Calculated properties

gas-phase adduct of Nb(CH3)3Cl2 with HCOOH preceding protonolysis to Nb(HCOO)(CH3)2Cl2 and CH4, total electron spin 0 by r²SCAN-D4//ωB97X-D3(BJ) (remark: not checked against measurements) => enthalpy at 298 K with respect to the infinitely separated reactants -33.0 kJ mol⁻¹